Computed values

[r2SCAN+rVV10 and r2SCAN] Lu(OH)2Cl [P21/m]: frequency ω of the strongest infrared-active mode = 3687 1/cm, maximum IR mode intensity = 848 km/mol, total intensity of the IR-active modes = 3057 km/mol, highest polar longitudinal optical phonon frequency = 3713 1/cm
[DFT (r2SCAN)] rhombohedral MgSnB2O6 [R-3], T/K = 300: ω at 50% κph accumulation = 95 1/cm, ω at 90% κph accumulation = 260 1/cm
[r2SCAN+rVV10] cubic Ba4O3 [P-43m]: nearest-neighbour Ba–O distance = 2.56 angstrom
[hybrid DFT (HSE06)] monoclinic V2TiO6 [C2/m]: high-frequency dielectric constant = 4.96, n = 2.23, birefringence = 0.126, sub-bandgap reflectance = 0.145, high-frequency polarizability α∞ = 15.3 Å³ per formula unit